First-principles data

Q: What does r2SCAN give for IrP2 (P21/c)?
A: The density is 9.22 g/cm³, the energy above competing phases is -137 meV/atom and the cohesive energy is 5.46 eV/atom.
As measured, IrP2 (P21/c) has a density of 9.32 g/cm³ (300 K).

Task: estimate the PBEsol result for ErSc3O6 (Ibca).
Answer: density 5.37 g/cm³

Task: estimate the r2SCAN result for SrAlO(BO3) (Pccn).
Answer: density 3.16 g/cm³, energy above competing phases 2 meV/atom and cohesive energy 6.41 eV/atom

Task: estimate the r2SCAN result for SrCu2Ga (R-3m).
Answer: density 5.70 g/cm³, energy above competing phases -19 meV/atom, cohesive energy 3.38 eV/atom and states at Fermi level 0.45 per eV per atom

Q: What does r²SCAN+rVV10 give for BaSn3Sb2 (P-3m1)?
A: The density is 6.70 g/cm³, the cohesive energy is 3.37 eV/atom and the states at Fermi level is 0.419 per eV per atom.

Q: What does r2SCAN give for Pt3V2Se8 (Pbam)?
A: The density is 7.66 g/cm³, the energy above competing phases is 56 meV/atom and the cohesive energy is 4.19 eV/atom.

Task: estimate the r2SCAN result for Sc2TcOs (Fm-3m).
Answer: density 9.43 g/cm³, energy above competing phases 216 meV/atom, cohesive energy 5.80 eV/atom and states at Fermi level 1.08 per eV per atom

Task: estimate the r²SCAN+rVV10 result for NaAgTe6 (Cmmm).
Answer: density 6.33 g/cm³, energy above competing phases 36 meV/atom, cohesive energy 2.63 eV/atom and states at Fermi level 0.51 per eV per atom

Task: estimate the r2SCAN result for BaAuGe (P-6m2).
Answer: density 7.97 g/cm³, energy above competing phases 37 meV/atom, cohesive energy 3.84 eV/atom and states at Fermi level 0.79 per eV per atom

Q: What does r2SCAN give for TaAu2 (Immm)?
A: The density is 18.57 g/cm³, the energy above competing phases is 44 meV/atom, the cohesive energy is 4.99 eV/atom and the states at Fermi level is 0.33 per eV per atom.

Task: estimate the r²SCAN+rVV10 result for orthorhombic CaCl2 (Pnnm).
Answer: density 2.25 g/cm³, energy above competing phases 10 meV/atom and cohesive energy 4.41 eV/atom
In the lab, CaCl2 (Pnnm) shows a density of 2.15 g/cm³ (given as specific gravity) and a cohesive energy of 296 kcal/mol.

Q: What does r²SCAN+rVV10 give for Cs2TiO3 (Cmce)?
A: The density is 4.55 g/cm³, the energy above competing phases is -27 meV/atom and the cohesive energy is 5.18 eV/atom.

Q: What does r2SCAN give for LiBS2 (I-42d)?
A: The density is 2.30 g/cm³ and the cohesive energy is 4.34 eV/atom.

Q: What does r2SCAN give for MoCrP2 (P-6m2)?
A: The density is 6.18 g/cm³, the energy above competing phases is 94 meV/atom, the cohesive energy is 4.52 eV/atom and the states at Fermi level is 0.32 per eV per atom.

Q: What does r2SCAN give for Sr2La2Sb3 (I-4)?
A: The density is 5.67 g/cm³, the energy above competing phases is 33 meV/atom, the cohesive energy is 4.05 eV/atom and the states at Fermi level is 0.66 per eV per atom.

Task: estimate the PBE result for PtAlSi (Pnma).
Answer: density 8.32 g/cm³, energy above competing phases -31 meV/atom, cohesive energy 5.24 eV/atom and states at Fermi level 0.29 per eV per atom

Task: estimate the r²SCAN+rVV10 result for HgZn2Cl6 (C2).
Answer: density 3.94 g/cm³, energy above competing phases 31 meV/atom and cohesive energy 2.53 eV/atom

Q: What does r²SCAN+rVV10 give for Cs2TiCl6 (Fm-3m)?
A: The density is 3.34 g/cm³ and the cohesive energy is 3.83 eV/atom.
As measured, it has a density of 3.28 g/cm³ (298 K).

Q: What does r²SCAN+rVV10 give for Si(OH)2F2 (P21/c)?
A: The density is 3.02 g/cm³, the energy above competing phases is 21 meV/atom and the cohesive energy is 4.76 eV/atom.

Q: What does PBEsol give for RbSbClF5 (Cmcm)?
A: The density is 3.32 g/cm³.

Task: estimate the r2SCAN result for TiMoSi (P-62m).
Answer: density 6.34 g/cm³, energy above competing phases 56 meV/atom, cohesive energy 5.58 eV/atom and states at Fermi level 0.90 per eV per atom

Task: estimate the PBEsol result for In2TeSe2 (I41md).
Answer: density 5.01 g/cm³

Q: What does r²SCAN+rVV10 give for ordered TlI1.5Br0.5 (P21/m)?
A: The density is 6.36 g/cm³, the energy above competing phases is 51 meV/atom and the cohesive energy is 2.28 eV/atom.

Task: estimate the r2SCAN result for Hf3Ge2 (P4/mbm).
Answer: density 12.06 g/cm³, energy above competing phases -13 meV/atom, cohesive energy 6.13 eV/atom and states at Fermi level 0.60 per eV per atom

Q: What does r²SCAN+D4 give for As2SO6 (P21212)?
A: The density is 3.63 g/cm³ and the energy above competing phases is -28 meV/atom.

Task: estimate the r²SCAN+rVV10 result for TeOF2 (P212121).
Answer: density 5.16 g/cm³, energy above competing phases 29 meV/atom and cohesive energy 3.62 eV/atom

Task: estimate the r2SCAN result for TaBe2 (P6/mmm).
Answer: density 9.70 g/cm³, energy above competing phases 21 meV/atom, cohesive energy 5.41 eV/atom and states at Fermi level 0.30 per eV per atom
As measured, TaBe2 (Fd-3m) has a density of 9.577 g/cm³ (X-ray density).

Task: estimate the PBEsol result for ReCoB (Pnma).
Answer: density 14.57 g/cm³ and states at Fermi level 0.64 per eV per atom

Task: estimate the r²SCAN+rVV10 result for alpha-TeO2.
Answer: density 6.06 g/cm³, energy above competing phases -64 meV/atom and cohesive energy 3.85 eV/atom
In the lab, it shows a density of 5.9 g/cm³ and a cohesive energy of 3.57 eV per atom (heats of formation).

Task: estimate the PBE result for MnVSe (F-43m).
Answer: density 7.22 g/cm³, energy above competing phases 281 meV/atom and cohesive energy 4.17 eV/atom

Task: estimate the r²SCAN+rVV10 result for TlCuTe2 (P4/nmm).
Answer: density 7.77 g/cm³, energy above competing phases 25 meV/atom, cohesive energy 3.03 eV/atom and states at Fermi level 0.53 per eV per atom

Task: estimate the r²SCAN+rVV10 result for Rb6HgS4 (P63mc).
Answer: density 3.83 g/cm³, energy above competing phases -33 meV/atom and cohesive energy 2.79 eV/atom
As measured, it has a density of 3.8 g/cm³ (hexagonal).